Computed values

Task: estimate the r²SCAN result for GaAs:Ge (F-43m, N_Ge = 6.9×10²⁰ cm⁻³, 3.12% of Ga sites) (periodic arrangement of neutral dopant atoms, cell size and shape as in the undoped r2SCAN bulk) (remark: not checked against measurements; rough, as the carriers share unlike valleys).
Answer: theoretical band gap change due to dopant-induced lattice strain alone -0.047 eV